Computed values

Calculations on the O_{i}–O_{i} center in quartz (silica) (space group P3_221, no. 154) (charge 0, spin 1, about C1 symmetry, nucleus: O with 2 Si at 1.61 to 1.62 Å, 2.41 Å from the atom with the most spin) with hybrid DFT (HSE06) yield an isotropic ¹⁷O hyperfine coupling a of -3.13 MHz, an axial ¹⁷O hyperfine coupling b (A∥ = a + 2b) of -1.26 MHz, a quadrupole coupling eQVzz/h of ¹⁷O of -6.02 MHz, a field-gradient asymmetry η of 0.14, a net spin on the atom (in its Voronoi cell) of 0.013 electrons and a net s spin on the atom (in its PAW sphere) of 0.001 electrons.
With DD-PBE0 on HSE06 geometries, we obtain for Mn on Hf's site in monoclinic HfO2 (space group P21/c) (charge -2, spin 5/2, about C1 symmetry, nucleus: Mn with 7 O at 2.09 to 2.44 Å, part of the defect and with the most spin) a net spin on the atom (in its Voronoi cell) of 4.649 electrons.
With LAK on r²SCAN geometries, we obtain for an O atom (bonded to 3 In and 1 Ga; 3.22 Å from the defect) at interstitial H (charge +1; as a hydroxyl; nearest metals Zn at 2.4 Å, Zn at 2.5 Å, In at 2.6 Å, In at 2.8 Å and Ga at 3.3 Å) in amorphous InGaZnO4 (cooled at 3 K/ps) (remark: such values missed their lab check; a learned potential made the glass) a quadrupole coupling C_Q of ¹⁷O of 1.99 MHz.
With PBEsol + a wind-force scattering model, we obtain for the vacancy-mediated jump of one Re solute atom into an adjacent vacant Ru site in ruthenium (space group P6_3/mmc, no. 194) (hop length 2.7 Å, hop vector (1, 1, 0) in units of the lattice vectors a, b, c) (remark: the same calculation in r2SCAN missed its lab check; its sign is often wrong in transition metals) an electron-wind coefficient K, the wind's effective charge times the resistivity (negative if pushed along the electron flow) (current along the jump) of 177 μΩ cm.
With rev-vdW-DF2, we obtain for an ordered monolayer of the alkene C13H26 (Si-H* + R-CH=CH2 → Si-CH2CH2R*, R = undecyl) on hydrogen-terminated silicon (111) surface with a single hydrogen atom on every outermost silicon atom (molecular coverage 3.13 nm⁻², 2 per periodic cell) a number of gauche bonds in the tails of 0 per cell, a mean number of bonds to the surface of 1 per molecule and a mean bond length from the molecule's C to the surface's Si of 1.92 Å.
With TASK, we obtain for a Si dangling bond (backed by two Ge and one O) with added S near the interface of HfO2/SiO2 on Si0.75Ge0.25(001) strained to Si (in Si0.75Ge0.25, 0.4 Å from interface 4 (lower (001) face of Si0.75Ge0.25, against SiO2)) (remark: one site in one model; shallow levels aren't counted; a lower structure may be missing) a stable charge across the gap of Si0.75Ge0.25 of -1 e.
Calculations on Gd- and Ta-codoped o-HfO2 (Pca2₁), Gd at 6.25% and Ta at 6.25% of the cation sublattice (zero pressure, one Hf28Gd2Ta2O64 SQS) with r²SCAN+rVV10 yield a mean Born effective charge of Gd of 4.05 e, a mean Born effective charge of Hf of 5.22 e, a mean Born effective charge of Ta of 6.19 e and a mean Born effective charge of O of -2.60 e.
Calculations on the reaction MoOCl4(g) + 2 CH3OH(g) → Mo(s) + 2 HCHO(g) + 1/2 O2(g) + 4 HCl(g) with rev-vdW-DF2 (remark: this method missed its lab check, putting depositions too far uphill) yield an electronic reaction energy of 5.55 eV, a reaction free energy with each gas at 1 bar (200 °C) of 2.75 eV, a reaction free energy with each gas at 1 bar (300 °C) of 2.28 eV and a reaction free energy with each gas at 1 bar (400 °C) of 1.81 eV.
With DFT (r2SCAN), we obtain for an interstitial Bi in fluorinated silica glass (SiOF) containing 7% F (charge state q = +2, lowest-energy site per supercell, averaged over supercells) (remark: this method missed its lab check; the glass is a bond-switching model) a distance from Bi to its nearest atom of 2.42 Å.
With rev-vdW-DF2//r²SCAN+rVV10, we obtain for the reaction [C4H9S]* + MoCl5 → Cl* + [C4H9S]MoCl4 at a full inhibitor layer of butanethiol (bound by BuSH + OH* → C4H9S* + H2O; 4.1 per nm²) on a-MoO3 with 4.1 OH/nm² (Mo native oxide model) (cell footprint 1.46 nm²) (remark: not checked against measurements; one patch of a glass that a learned potential made) a reaction energy (from the separated reactants to the separated products) of -0.26 eV.
With r²SCAN + T-matrix and Boltzmann transport, we obtain for Y on In's site in bixbyite In2O3 (space group Ia-3) (C2-symmetric In site, neutral, 1e20 defects/cm³) (remark: this method missed its lab check) a lattice thermal conductivity at 200 K of 22.9 W/(m K), a lattice thermal conductivity at 400 K of 9.57 W/(m K) and a lattice thermal conductivity at 600 K of 6.30 W/(m K).
With DFT (r2SCAN), we obtain for the Va_{Rh}–Re_{Rh} center in rhodium (most stable configuration on the diffusion path) (remark: a rival form or path lies close; the same calculation in PBEsol missed its lab check) a relaxation volume of -4.2 Å³.